Simulation summary

* gaseous Ru(NMe2), name: (dimethylamido)ruthenium: ωB97X-D3(BJ) Hirshfeld charge on the Ru atom 0.20 e, Hirshfeld charge on the dimethylamido ligand -0.20 e, Hirshfeld spin population on the Ru atom 2.71, Hirshfeld spin population on the dimethylamido ligand 0.29